CdB2O4 (space group I4/m), uniaxial strain ∥ [001]: -3.6% | GLLB-SC | calculated band-gap energy 4.85 eV
Pt3Se4 (space group R-3m) | r2SCAN+rVV10 | calculated band-gap energy 0.00 eV